{"formula": "free-standing ZrO₂ slab (parent phase: non-polar orthorhombic Pbcn, orientation: (100), cation layers: 6)", "case": "Miller indices referred to a 5.0 × 5.6 × 5.2 Å cell, clean surface", "xc": "one-shot HSE06 on r2SCAN+rVV10 orbitals and geometries", "remark": "not checked against measurements; the Pbcn crystal isn't quite a minimum; it may have no barrier to the lower form; only metastable; the k-mesh can miss a band edge", "ionisation energy (face with the higher vacuum level) [eV]": 7.82, "ionisation energy (face with the lower vacuum level) [eV]": 7.80, "electron affinity (face with the higher vacuum level) [eV]": 3.02, "electron affinity (face with the lower vacuum level) [eV]": 2.99, "theoretical band gap (counting any surface states) [eV]": 4.8}
{"formula": "wurtzite-type AlN with strontium substituted on 25% and zirconium on 25% of the cation sites", "case": "fully relaxed Al₂₄Sr₁₂Zr₁₂N₄₈ supercell, one special quasi-random structure", "xc": "DFT-LDA", "remark": "not checked against measurements", "lattice constant a [Å]": 3.442, "lattice constant c [Å]": 5.172}
{"formula": "*CH₃CH₂OH → *CH₃CHOH + *H on Mo(110) predosed with fluorine to 10.7 atoms nm⁻²", "case": "slab area 1.12 × 10⁻¹⁴ cm² per cell", "xc": "rev-vdW-DF2", "remark": "this method missed its lab check on clean surfaces' barriers; the layer rearranges into a higher form than its reference, and a lower one may exist; the layer has a lower arrangement that the search missed; the barrier may be too high, as the path starts above the reactants' lowest state", "reverse activation barrier from the separately adsorbed products [eV]": 1.01}
{"formula": "gaseous GeCl3(OCH2CF3)", "case": "name: trichloro(2,2,2-trifluoroethoxy)germane", "xc": "ωB97M-V without VV10//ωB97X-D3(BJ)", "dipole moment [D]": 1.66}
{"formula": "non-crystalline SiC hydrogenated to 42 at.% H (cell formula Si₄₀C₄₄H₆₀)", "case": "one CH4 molecule, bottleneck geometry for a single cell: centre to nearest atom of the empty glass 1.55 Å, shortest guest–glass separation H···H 1.59 Å", "xc": "transition-state theory on r2SCAN+rVV10", "remark": "not checked against measurements; the glass is a bond-switching model; uncertain by an order of magnitude or more; a real film may be far more permeable", "log10 of the permeability in mol/(m s Pa) (that cell's, dilute gas, 25 °C)": -44.7, "log10 of the permeability in mol/(m s Pa) (that cell's, dilute gas, 200 °C)": -33.9, "log10 of the permeability in mol/(m s Pa) (that cell's, dilute gas, 400 °C)": -28.3}
{"formula": "gas-phase dissociative ionization e⁻ + Sn(vinyl)4 → Sn(vinyl)3⁺ + C2H3 + 2 e⁻", "xc": "r2SCAN-D4//ωB97X-D3(BJ)", "remark": "not checked against measurements", "thermochemical threshold energy at 0 K [eV]": 9.18}
{"formula": "isolated neutral Xe–Au atom pair", "case": "lowest electronic state found, relative to the separated-atom limit", "xc": "scalar-relativistic MP2", "remark": "not checked against measurements; less sure, as one determinant describes the pair poorly", "interaction energy (0.8 Å apart) [eV]": 905.2, "interaction energy (0.9 Å apart) [eV]": 569.7}
{"formula": "gaseous triphenylbismuth (BiPh3)", "case": "C atom (bonded to H and 2 C; the 2nd highest in binding energy of 3 such; one of 6 alike), isolated molecule", "xc": "HSE06 ΔSCF on r2SCAN+rVV10 geometries", "remark": "its lab check passed, but lacked some of these elements", "core-level C 1s binding energy (from the vacuum level, calibrated to one measured line) [eV]": 289.93, "core-level C 1s binding-energy shift (relative to C bonded to 4 H in gaseous CH4) [eV]": -0.91}